Computed values

aqueous cleavage of the Si-H bond of Si(SiH3)(CH3)(OH)-H (a cluster model of silicon with carbon) by F⁻, 3 extra explicit H2O, [etchant] = 1 M, associative pathway
functional: DLPNO-CCSD(T)/CBS//B3LYP-D4 plus ωB97M-V/SMD solvation
remark: this method missed its lab check
free energy of the pre-reaction complex with respect to the isolated reactants at 25 °C: 22.9 kJ mol⁻¹
free-energy difference at 25 °C (first intermediate, an adduct, minus separated reactants): 50.0 kJ mol⁻¹
ΔG_TS2 relative to the free reactants (Si-H breaking, T = 25 °C): 92.9 kJ mol⁻¹
G_rel of intermediate 2 after bond scission and attachment of a new group to the center (25 °C, reference: separated reactants): 74.1 kJ mol⁻¹
Gibbs free energy change from the separated reactants to the product complex at 25 °C: -57.4 kJ mol⁻¹

aqueous hydrolysis of the silicon–nitrogen bond by H2O in silicon nitride modeled as the SiF3-NH2 cluster, associative pathway in pure water, 3 extra explicit H2O
functional: ωB97M-V/C-PCM//B3LYP-D4
remark: this method missed its lab check
free energy of the pre-reaction complex with respect to the isolated reactants at 25 °C: 25.2 kJ mol⁻¹
free-energy difference at 25 °C (first intermediate, an adduct, minus separated reactants): 13.5 kJ mol⁻¹
Gibbs energy ΔG of the 2nd intermediate (addition complex) relative to the infinitely separated reactants at 25 °C: 26.1 kJ mol⁻¹
Gibbs free energy change for forming the third intermediate (adduct) from the isolated reactants at 25 °C: -44.7 kJ mol⁻¹
fourth transition-state free energy with respect to infinitely separated reactants (silicon–nitrogen bond cleavage, 25 °C): -10.0 kJ mol⁻¹
Gibbs free energy change from the separated reactants to the product complex at 25 °C: -80.8 kJ mol⁻¹

reaction of H2O2 with MoO2(OH)–OMoO2OH (model compound for MoO3) in water that cleaves the Mo–O linkage but not the reagent's O–O bond, extra explicit waters: 3, etchant: 1 M, path: new group binds to the metal first
functional: LC-ωPBE-D3(BJ)/SMD//B3LYP-D4
remark: this method missed its lab check; includes the metal's uptake of water; the metal may hold too few waters; forms with a further bridge, which can be much lower, were left out
free energy of the pre-reaction complex with respect to the isolated reactants at 25 °C: 9.4 kJ mol⁻¹
free-energy difference at 25 °C (first intermediate, with the bond intact and a non-water entering group attached to the metal, minus separated reactants): 25.8 kJ mol⁻¹
G(INT2) − G(separated reactants) at 25 °C (bond intact, new non-aqua ligand on the metal): 31.3 kJ mol⁻¹
free energy of the third transition state (Mo-O bond breaking) with respect to the isolated reactants at 25 °C: 52.4 kJ mol⁻¹
Gibbs free energy change from the separated reactants to the product complex at 25 °C: 28.3 kJ mol⁻¹

the aqueous cleavage of the Hf-O bond of HfF3-OSi(OH)3 (a cluster model of a silicate of Hf) by HF2⁻, 3 further explicit waters, etchant at 1 mol/L, a path on which the metal first binds the new group
functional: ωB97M-V/C-PCM//B3LYP-D4
remark: this method missed its lab check; includes the metal's uptake of water; the metal may hold too few waters; forms with a further bridge, which can be much lower, were left out
free energy of the pre-reaction complex with respect to the isolated reactants at 25 °C: -145.0 kJ mol⁻¹
G(TS1) − G(separated reactants) for Hf–F formation at 25 °C: -108.2 kJ mol⁻¹
free-energy difference at 25 °C (first intermediate, with the bond intact and a non-water entering group attached to the metal, minus separated reactants): -164.7 kJ mol⁻¹
Gibbs free energy change from the isolated reactants to the second transition state (hydrogen transfer) at 25 °C: -146.1 kJ mol⁻¹
G(INT2) − G(separated reactants) at 25 °C (bond intact, new non-aqua ligand on the metal): -146.5 kJ mol⁻¹
free energy of the third transition state (Hf-O bond breaking) with respect to the isolated reactants at 25 °C: -117.4 kJ mol⁻¹

Si–O bond cleavage in SiH2(OSiH3)–OSiH3 (hydrogen silsesquioxane cluster model) by HF with H3O⁺ in aqueous solution, explicit solvation by 3 extra waters, 1 molar etchant in preassociated form, associative channel
functional: ωB97M-V/C-PCM//B3LYP-D4
remark: this method missed its lab check
free energy of the pre-reaction complex with respect to the isolated reactants at 25 °C: 40.9 kJ mol⁻¹
free energy of activation from the separated reactants to the first transition state at 25 °C (Si–F bond formation with 2 hydrogen transfers): 75.1 kJ mol⁻¹
free-energy difference at 25 °C (first intermediate, an adduct, minus separated reactants): 69.0 kJ mol⁻¹
Gibbs energy ΔG of the 2nd intermediate (addition complex) relative to the infinitely separated reactants at 25 °C: 39.7 kJ mol⁻¹
G_rel of TS3 (breaking Si···O bond, 3 H transfers, zero at separated reactants, 25 °C): 68.8 kJ mol⁻¹
Gibbs free energy change from the separated reactants to the product complex at 25 °C: 21.9 kJ mol⁻¹

aqueous cleavage of the Zn-O bond of Zn(OH)(H2O)2-OIn(OH)2(H2O) (a cluster model of an oxide of In, Ga, Zn or Sn, such as IGZO or ITO) by H2O2 (keeping its O-O bond), extra explicit waters: 3, etchant: 1 M, path: new group binds to the metal first
functional: ωB97M-V/C-PCM//B3LYP-D4
remark: this method missed its lab check; includes the metal's uptake of water; the metal may hold too few waters; forms with a further bridge, which can be much lower, were left out
free energy of the pre-reaction complex with respect to the isolated reactants at 25 °C: -19.2 kJ mol⁻¹
free energy of activation from the separated reactants to the first transition state at 25 °C (Zn–O bond formation with 2 hydrogen transfers): 4.8 kJ mol⁻¹
ΔG of the intermediate vs. separated reactants (bond intact, new ligand other than H2O on the metal, 25 °C): -8.7 kJ mol⁻¹
ΔG_TS2 relative to the free reactants (Zn-O breaking, T = 25 °C): 16.6 kJ mol⁻¹
Gibbs free energy change from the separated reactants to the product complex at 25 °C: 11.3 kJ mol⁻¹

the aqueous cleavage of the B-N bond of B(OH)2-NHSiH3 (a cluster model of SiBN) by HF, 3 further explicit waters, etchant at 1 mol/L, associative path
functional: DLPNO-CCSD(T)/CBS//B3LYP-D4 plus ωB97M-V/SMD solvation
remark: this method missed its lab check
free energy of the pre-reaction complex with respect to the isolated reactants at 25 °C: 24.0 kJ mol⁻¹
ΔG_TS1 referenced to the separate reactants (B–F bond making and H transfer, T = 25 °C): 82.3 kJ mol⁻¹
free-energy difference at 25 °C (first intermediate, an adduct, minus separated reactants): 61.6 kJ mol⁻¹
G(TS2, 2 H transfers) − G(separated reactants) at 25 °C: 65.8 kJ mol⁻¹
Gibbs energy ΔG of the 2nd intermediate (addition complex) relative to the infinitely separated reactants at 25 °C: -1.6 kJ mol⁻¹
free energy of the third transition state (B-N bond breaking) with respect to the isolated reactants at 25 °C: 14.2 kJ mol⁻¹

the aqueous cleavage of the Si-O bond of Si(OSiH3)F2-OSiH3 (a cluster model of SiO2) by NH2OH (by its O), 3 further explicit waters, etchant at 1 mol/L, associative path
functional: r²SCAN-D4/SMD//B3LYP-D4
remark: this method missed its lab check
free energy of the pre-reaction complex with respect to the isolated reactants at 25 °C: 23.4 kJ mol⁻¹
G(TS1) − G(separated reactants) for Si–O formation at 25 °C: 32.6 kJ mol⁻¹
free-energy difference at 25 °C (first intermediate, an adduct, minus separated reactants): -2.3 kJ mol⁻¹
ΔG‡(TS2) with respect to the separated reactants for Si–O bond formation at 25 °C: 22.4 kJ mol⁻¹
Gibbs energy ΔG of the 2nd intermediate (addition complex) relative to the infinitely separated reactants at 25 °C: 13.4 kJ mol⁻¹
Gibbs free energy of TS3 (3 H transfers) relative to the separated reactants at 25 °C: 33.4 kJ mol⁻¹

Si–N bond cleavage in Si(NHSiH3)(NH2)2-NHSiH3 (silicon nitride cluster model) via acid hydrolysis with aqueous H3O⁺, 3 extra explicit H2O, [etchant] = 1 M, associative pathway
functional: r²SCAN-D4/SMD//B3LYP-D4
remark: this method missed its lab check
free energy of the pre-reaction complex with respect to the isolated reactants at 25 °C: -15.7 kJ mol⁻¹
G(TS1) − G(separated reactants) for Si–O formation at 25 °C: 2.8 kJ mol⁻¹
free-energy difference at 25 °C (first intermediate, an adduct, minus separated reactants): -12.8 kJ mol⁻¹
G(TS2, 3 H transfers) − G(separated reactants) at 25 °C: -6.8 kJ mol⁻¹
Gibbs energy ΔG of the 2nd intermediate (addition complex) relative to the infinitely separated reactants at 25 °C: -62.5 kJ mol⁻¹
Gibbs free energy change for forming the third intermediate (adduct) from the isolated reactants at 25 °C: -5.8 kJ mol⁻¹

aqueous Ga-N bond-breaking reaction between HCl and the [Ga(OH)3-NH2]⁻ cluster model of GaN in caustic solution, with 3 extra waters treated explicitly, 1 mol L⁻¹ preassembled etchant, metal first coordinates the incoming group
functional: ωB97M-V/C-PCM//B3LYP-D4
remark: this method missed its lab check; includes the metal's uptake of water; the metal may hold too few waters
free energy of the pre-reaction complex with respect to the isolated reactants at 25 °C: -115.8 kJ mol⁻¹
G(TS1) − G(separated reactants) for Ga–Cl formation at 25 °C: -110.2 kJ mol⁻¹
ΔG of the intermediate vs. separated reactants (bond intact, new ligand other than H2O on the metal, 25 °C): -118.3 kJ mol⁻¹
ΔG_TS2 relative to the free reactants (Ga-N breaking, T = 25 °C): -91.2 kJ mol⁻¹
Gibbs free energy change from the separated reactants to the product complex at 25 °C: -105.8 kJ mol⁻¹

the aqueous cleavage of the Ge-H bond of Ge(SiH3)F2-H (a cluster model of SiGe) by HF, 3 further explicit waters, etchant at 1 mol/L, associative path
functional: PBE0-D3(BJ)/SMD//B3LYP-D4
remark: this method missed its lab check
free energy of the pre-reaction complex with respect to the isolated reactants at 25 °C: 25.6 kJ mol⁻¹
ΔG_TS1 referenced to the separate reactants (Ge–F bond making and H transfer, T = 25 °C): 23.3 kJ mol⁻¹
ΔG(INT) vs. separated reactants (adduct, 25 °C): 22.3 kJ mol⁻¹
relative Gibbs energy of TS2 (Ge-H cleavage and H transfer, 25 °C, separated reactants = 0): 111.9 kJ mol⁻¹
Gibbs free energy change from the separated reactants to the product complex at 25 °C: 5.5 kJ mol⁻¹

the aqueous oxidation of the Si-Si bond of SiH(OH)2-SiH3 (a cluster model of silicon) by H2O2, 3 further explicit waters, etchant at 1 mol/L, multistep oxidation
functional: LC-ωPBE-D3(BJ)/SMD//B3LYP-D4
remark: this method missed its lab check
free energy of the pre-reaction complex with respect to the isolated reactants at 25 °C: 22.0 kJ mol⁻¹
free energy of activation from the separated reactants to the first transition state at 25 °C (Si–O bond formation with 3 hydrogen transfers): 77.5 kJ mol⁻¹
ΔG(INT) vs. separated reactants (adduct, 25 °C): 45.9 kJ mol⁻¹
G_rel of TS2 (Si–O formation, Si–Si and O–O scission, 2 × H transfer, 25 °C, zero at isolated reactants): 120.4 kJ mol⁻¹
Gibbs free energy change from the separated reactants to the product complex at 25 °C: -525.0 kJ mol⁻¹